DFT results

Crystal & Symmetry & Functional & Energy of mixing from Na2HgGeS4 and Cu2HgGeS4 in the I-42m structure [meV/atom] \\
\hline
Hg₂CuNa₃Ge₂S₈ & C2 & HSE & 23.34 \\